C17H15NS (P21) by r2SCAN+rVV10 → electron occupation of the 3p subshell per sulfur atom 3.8, DOS-weighted average of E − E_VBM over occupied S 3p states -3.90 eV
Y3PtIn5 (P-62m) by r2SCAN meta-GGA → interband imaginary permittivity ε″ at 0.5 eV 35, interband imaginary permittivity ε″ at 0.75 eV 30, interband imaginary permittivity ε″ at 1 eV 23, interband imaginary permittivity ε″ at 1.25 eV 22, interband imaginary permittivity ε″ at 1.5 eV 22, interband imaginary permittivity ε″ at 2 eV 25
Hf4Rh7Ge6 (Im-3m) by r2SCAN meta-GGA → average atomic basin volume of hafnium from Bader analysis 13.2 Å3, average atomic basin volume of rhodium from Bader analysis 17.2 Å3, average atomic basin volume of germanium from Bader analysis 15.7 Å3
CaCu2Zn3 (P6/mmm) by r2SCAN meta-GGA → unscreened plasma energy of the conduction electrons 6.76 eV, smallest principal value of unscreened ħω_p 6.02 eV, lowest plasmon energy ħω_pl 11.94 eV, −Re(ε)/Im(ε) at a wavelength of 633 nm 1.9, total solar absorptance of an opaque surface 22 %, visible light transmission (VLT) through a 10 nm film 46 %
Zr4Ag3 (I4/mmm) by r2SCAN meta-GGA → cell volume per atom 20.6 Å^3/atom
PbMg6O8 (Fm-3m) by r2SCAN meta-GGA → VB1–VB2 splitting 0.00 eV
BaAlCr2O8 (P1) by r2SCAN+U shifted to the HSE06 gap → n at 589 nm along the indicatrix axis 30° from the crystallographic c axis 0.61, 589 nm refractive index along an indicatrix axis inclined at 36° to a 1.60, refractive index at 589 nm for light polarized at 54° to b 2.08
Sn5Se7 (C2/m) by r2SCAN+rVV10 → elastic modulus c44 16.5 GPa, elastic modulus c55 16.7 GPa, elastic modulus c66 26.3 GPa, elastic modulus c15 -2.9 GPa, elastic modulus c25 1.9 GPa, elastic modulus c35 -1.0 GPa